DFT results

Within optB88-vdW, substitutional Ta on the Y site (Ta_Y) in yttrium hexaboride (YB6) (Pm-3m) (site fraction 1/4) (remark: doubtful: it includes the strain energy of another functional's geometry) is found to have a substitution energy of 4.54 eV. Substitutional S on the O site (S_O) (site 1 of 5) in barium metavanadate (BaV2O6) (C222) (site fraction 1/18) was studied in DFT-HSE06 (remark: doubtful: it includes the strain energy of another functional's geometry), where its substitution energy equals 3.46 eV. Within mBEEF, substitutional Ti on the W site (Ti_W) (site 1 of 2) in Ta3W2Mo2P7 (P3m1) (site fraction 1/6) (remark: doubtful: it includes the strain energy of another functional's geometry) is found to have a substitution energy of -1.90 eV. Within DFT-HSE06, substitutional vanadium on the Mn site (site 3 of 3) in La2Mn3RhP4 (P-4m2) (site fraction 1/9) (remark: doubtful: a missing or small moment may come from starting with too little spin, or none) is found to have a substitution energy of -1.88 eV. Within PET-OMat-S (machine-learned potential), substitutional Cr on the Mo site (Cr_Mo) in Hf2MoFe3 (R-3m) (site fraction 1/4) (remark: not the ground state) is found to have a substitution energy of -0.06 eV. Se substituting for S (site 1 of 2) in Nb2S (C2/m) (1 in 12) was studied in DFT-PBEsol, where its substitution energy equals 0.61 eV. Substitutional Cd on the Si site (Cd_Si) in wurtz-stannite copper zinc silicon sulfide (site fraction 1/4) was studied in PET-MAD-S 1.6 (machine-learned potential), where its substitution energy equals 1.50 eV. Within DFT (LDA), substitutional Zn on the Ni site (Zn_Ni) in CoNi2Sn4 (R-3m) (site fraction 1/8) (remark: doubtful: it includes the strain energy of another functional's geometry) is found to have a substitution energy of 0.47 eV. Within PET-OMat-S (machine-learned potential), substitutional Ga on the Pt site (Ga_Pt) (4-fold site) in La2IrPt3Si4 (P-4m2) (site fraction 1/12) is found to have a substitution energy of 1.24 eV. Substitutional Zr on the Sn site (Zr_Sn) in stannite CZTSe (site fraction 1/5) was studied in MACE-MPA-0 (machine-learned potential), where its substitution energy equals -1.76 eV. Within DFT-r2SCAN, Y substituting for Mo in β-MoGe2 (I4/mmm) (1 in 9) is found to have a substitution energy of 0.59 eV. Substitutional Ta on the Sn site (Ta_Sn) in Hf2SnGeO8 (Pm) (site fraction 1/4) was studied in DFT-HSE06, where its substitution energy equals -2.79 eV. Substitutional Ag on the Cu site (Ag_Cu) in NbCo2Cu (Fm-3m) (site fraction 1/8) was studied in DFT-HSE06, where its substitution energy equals 1.20 eV. Within PET-MAD-S 1.6 (machine-learned potential), substitutional Au on the Pd site (Au_Pd) (site 1 of 3) in Pd3Al (P4/mbm) (site fraction 1/24) (remark: doubtful) is found to have a substitution energy of 0.08 eV. Substitutional Ga on the Pt site (Ga_Pt) (next to 4 Cu and 8 Pt) in WPt6Cu (P4/mmm) (site fraction 1/24) was studied in PET-OMat-S (machine-learned potential), where its substitution energy equals -0.82 eV. As substituting for O (site 3 of 3) in Ba2WO3F4 (Cc) (1 in 12) was studied in DFT-PBEsol, where its substitution energy equals 7.17 eV.